Simulation summary

When Nb3Au [Pm-3n] is calculated with revPBE+D3, the local spin moment on Nb is 0.00 Bohr magnetons. We ran AM05 on C15 NbCr2 [Fd-3m, No. 227] and found that its local spin moment on Nb is 0.00 Bohr magnetons and its local spin moment on Cr is 0.00 Bohr magnetons.